Simulation summary

| formula | symmetry | case | functional | remark | result |
|---|---|---|---|---|---|
| MnNiAlSn | F-43m | - | DFT-PBEsol | doubtful: it includes the strain energy of another functional's geometry | ΔEf 0.2 eV/atom |
| N-melilite (Y2Si3N4O3) | - | - | DFT-PBE | - | calculated Eg 2.8 eV |
| LiAgNb2O6 | R3 | +3.6% equibiaxial strain in (0001) | DFT-PBE | - | V/N 13 Å³ per atom |
| IrPtNi6Si8 | Pm | - | optB88-vdW | - | calculated Eg 0.0 eV |
| CaAl2ZrO6 | P4/mmm | - | DFT-PBE | - | lowest zone-center optical phonon frequency (negative if imaginary) -241.2 cm-1 |
| PdCo5GeSi5 | Pmm2 | - | DFT-PBE | - | density of electronic states g(E) within roughly 0.4 eV on either side of the Fermi level 0.590 states/eV per atom; spin polarisation near the Fermi level -17.04 %; highest spin moment of any atom 0.508 μ_B |
| ZrSiTe | P4/nmm | - | MACE-MPA-0 (machine-learned potential) | - | elastic modulus C44 3.31 GPa; Hill-averaged Poisson ratio 0.294; vL (polycrystal) 3.355 km s⁻¹; transverse acoustic velocity vT in polycrystalline form 1.813 km s⁻¹; Debye temperature derived from elastic moduli 209.3 K |
| In2GaBi3 | C222 | +1.6% equibiaxial strain in (100) | DFT-PBEsol | doubtful | strain energy Es 3.149 meV atom⁻¹ |